Simulation summary

We ran r²SCAN on r²SCAN+rVV10 geometries on an O atom (bonded to Mo, and to Si of the surface) of intact adsorbed MoOCl4 on pristine (010) facet of Pnma NiSi (smallest lattice constant b) (surface coverage 0.89 nm⁻²) (remark: the thin slab distorts; the surface is metastable, as it has a lower form; at best metastable, as a reacted form is lower) and found that its Bader charge of O (ground state) is -1.27 e, its Bader charge of O (with the core hole, counting its charge) is -0.84 e and its adsorbate's gain of Bader electrons with the core hole (which overstates the charge transfer) is 0.77.
We ran r²SCAN on r²SCAN+rVV10 geometries on a surface O atom (bonded to Si, and to Hf of the adsorbate; 0.4 Å below the adsorbate-free surface's top heavy atom) beside the adsorbed product of the step O-Hf(C5H5)(NMe2)2* + H2 → O-HfH(C5H5)(NMe2)* + HNMe2 (earlier: HfCp(NMe2)3 binds at O-H and loses NMe2 as HNMe2) on α-cristobalite SiO₂(101) surface with 4.9 single silanol groups per nm² (surface coverage 0.61 nm⁻²) (remark: the product may have lower forms) and found that its Bader charge of O (ground state) is -1.46 e and its Bader charge of O (with the core hole, counting its charge) is -0.83 e.
When an O atom (in C9H17HfN2O3; bonded to O and C) of the adsorbed product of the step O-Hf(C5H5)(NMe2)2* + O3 → O-Hf(C5H5)(NMe2)(NMeCH2-OOOH)* (earlier: HfCp(NMe2)3 binds at O-H and loses NMe2 as HNMe2) on hydroxylated m-HfO₂(-111) with terminal and bridging OH coverages of 2.3 and 2.3 nm⁻² (surface coverage 0.76 nm⁻²) is calculated with r²SCAN on r²SCAN+rVV10 geometries (remark: the product may have lower forms; less sure, as electrons probably drifted into a level that the hole pulls down), the Bader charge of O (with the core hole, counting its charge) is -0.29 e and the adsorbate's gain of Bader electrons with the core hole (which overstates the charge transfer) is 0.19.
We ran r²SCAN on r²SCAN+rVV10 geometries on an O atom (in a molecule with no bond to the surface; bonded to H and C; accepting an H bond from O, donating an H bond to O) of intact adsorbed hexafluoroacetylacetone (enol) on hydroxylated (0001) surface of α-Al₂O₃ with a bridging OH density of 15.3 nm⁻² (surface coverage 0.73 nm⁻²) (remark: at best metastable, as a reacted form is lower) and found that its Bader charge of O (ground state) is -1.20 e.
When a surface O atom (bonded to Ga, Zn and In, and to Ga of the adsorbate; 1.8 Å below the adsorbate-free surface's top heavy atom) beside reacted GaMe3 (split into C2H6Ga (on O) and CH3 (on Ga)) on clean a-InGaZnO₄ slab (surface coverage 0.86 nm⁻²) is calculated with r²SCAN on r²SCAN+rVV10 geometries (remark: one small patch, and a learned potential made the glass; other products may be lower), the Bader charge of O (ground state) is -1.30 e and the Bader charge of O (with the core hole, counting its charge) is -0.82 e.
When a V_O center in bixbyite In₂O₃ (Ia-3, no. 206) (charge +2, atom: O with 4 In at 2.06 to 2.43 Å, 2.8 Å from the defect) is calculated with r²SCAN, the Bader charge of O (ground state) is -1.28 e and the change in the Bader charge of O (from the perfect crystal) is 0.01 e.
We ran r²SCAN on the Sn_Zn–V_O center in wurtzite ZnO (P6₃mc, no. 186) (charge +2, atom: O with 3 Zn at 2.03 to 2.04 Å and 1 Sn at 2.06 Å, 2.1 Å from the defect) and found that its Bader charge of O (ground state) is -1.28 e and its change in the Bader charge of O (from the perfect crystal) is -0.01 e.
When a surface O atom (bonded to 3 Zr, and to Cl of the adsorbate; 0.8 Å below the adsorbate-free surface's top heavy atom) beside reacted ClF3 (split into ClF (on O) and 2 × F (on Zr)) on hydroxylated monoclinic ZrO2(-111), with 4.5 bridging OH per nm² (coverage 0.75 per nm²) is calculated with r²SCAN on r²SCAN+rVV10 geometries (remark: other products may be lower), the Bader charge of O (ground state) is -1.03 e and the Bader charge of O (with the core hole, counting its charge) is -0.67 e.